First-principles data

## GeTe (111) (Fm-3m) on an Ag2BaSnSe4 (010) (I222) substrate
r2SCAN+rVV10 with HSE06 band edges results
ΔEv (film relative to the substrate): 0.66 eV
ΔEc (film relative to the substrate): 0.07 eV